Computed values

Compound, Space group, Theory, Result
Ni4AuIn, F-43m, DFT (r2SCAN), states at the Fermi level 0.77 per eV per atom
Sr3In2(PO4)4, P21/c, r²SCAN shifted to the HSE06 gap, refractive index at long wavelengths 1.66; electronic permittivity 2.74; refractive index at 589 nm 1.67; birefringence at long wavelengths 0.003; birefringence at 589 nm 0.002; Abbe number 69
ordered Hf0.75Ti0.25, Imm2, DFT (r2SCAN), resistivity times mean free path along worst axis 14.5 ×10⁻¹⁶ Ω m²
Y3Zr2N4, P-3m1, r²SCAN+rVV10, interband ε2 (3 eV) 2.7; interband ε2 (5 eV) 4.1